gaseous OsF6⁺, doublet, cation of: osmium hexafluoride | ωB97X-D3(BJ) | minimum center–ligand bond length r(Os–F) 1.769 Å | longest center-to-ligand Os–F distance 1.798 Å | smallest angle between two Os–F bonds at the same Os atom 90 ° | ∠(F–Os–F)_max 180 °